Sc3RuAl3Sn2 (P-62m), Hf substituting for Sc, 1 in 9 / rev-vdW-DF2 / electronic density of states near the Fermi level (within about 0.4 eV) 0.349 states/eV per atom
Au1 La1 Ni1 Sn2 (Cmme) / hybrid DFT (HSE06) / electronic density of states near the Fermi level (within about 0.4 eV) 0.313 states/eV per atom
Al1 Ba3 O5 (I4/mcm), Pb_Al center, 1 out of 8 / hybrid DFT (HSE06) / electronic density of states near the Fermi level (within about 0.4 eV) 0.547 states/eV per atom
B1 Ca1 Pt3 (P-6m2), Ca_Pt^0 center, supercell of 30 atoms / hybrid DFT (HSE06) / electronic density of states near the Fermi level (within about 0.4 eV) 0.244 states/eV per atom
B2 TiRu, W_Ru center, 1 out of 16 / hybrid DFT (HSE06) / electronic density of states near the Fermi level (within about 0.4 eV) 0.195 states/eV per atom
Fe5 Ni7 Pt4 (Pmmm), Al_Fe center (site 2 of 3), 10% Al substitution / r²SCAN+rVV10 / electronic density of states near the Fermi level (within about 0.4 eV) 0.610 states/eV per atom / spin polarization ratio near the Fermi energy -59.15 % / total spin magnetic moment of the cell 42.37 μB / maximum local spin moment 3.365 μB
CaAuZn3 (C2/c), neutral Ca vacancy, 30-atom cell / optB88-vdW / electronic density of states near the Fermi level (within about 0.4 eV) 0.415 states/eV per atom
ordered Sc5Sb1.5As1.5 (P-62m), Ga_As center, 1 out of 6 / hybrid DFT (HSE06) / electronic density of states near the Fermi level (within about 0.4 eV) 0.575 states/eV per atom